Simulation summary

## substitutional Ru on the Ni site at the Σ3 (112)[1-10] symmetric tilt grain boundary of CsCl-type NiAl, one segregated atom for every 0.80 nm² of boundary
DFT (r2SCAN) results
remark: not checked against measurements
impurity segregation energy at the most favourable site with respect to a substitutional lattice site in bulk NiAl (negative = exothermic): -0.11 eV